Computed values

[r2SCAN+U] SrCu2O4 (space group P4/mnc): B0 = 70 GPa
[r²SCAN] NiVB3 (space group Pmma, no. 51), (0 1 7) face, spin-restricted: work function = 4.92 eV
[r2SCAN+U] Ti6Fe6Zn11O32 (space group C2/m, no. 12): formation energy per atom = -2.22 eV atom⁻¹
[r²SCAN] Os3ReTa3Lu (space group R-3m, no. 166): shear modulus μ = 135 GPa, Young's modulus (Y) = 346 GPa